According to rev-vdW-DF2, Bi₄SSe₃Te₂ (No. 160) has a CBM effective mass of 0.13 m0.